acetic acid adsorbed on Si0.5Ge0.5(100)-(2×1), with one H on each dimer atom (molecular adsorption, coverage 0.82 nm⁻²) was studied in r2SCAN+rVV10 (remark: one random arrangement of the alloy; at best metastable, as a reacted form is lower in r2SCAN+rVV10), where its minimum non-bonding separation of adsorbate O from surface Ge equals 3.16 Å, its largest adsorption-induced change in C-O bond length equals -0.010 Å, its maximum adsorption-induced C–C bond length change equals -0.002 Å and its largest adsorption-induced change in O-H bond length equals 0.002 Å.

Mo(CO)6 on the bare p(2×2)-reconstructed Ge(100) surface with buckled dimers (molecular adsorption, coverage 0.78 nm⁻²) was studied in r2SCAN+rVV10 (remark: at best metastable, as a reacted form is lower in r2SCAN+rVV10), where its minimum non-bonding separation of adsorbate O from surface Ge equals 3.25 Å.